First-principles data

α-cristobalite SiO2(101) with 4.9 single silanols per nm², C atom (bonded to H, O and 2 C) of intact adsorbed AlMe2(OiPr), coverage 0.61 per nm²
functional: r²SCAN ΔSCF on r²SCAN+rVV10 geometries
remark: its lab check passed, but had no case like this
C 1s core ionization energy (relative to the vacuum level of the surface with no adsorbate, calibrated using one experimental peak): 291.79 eV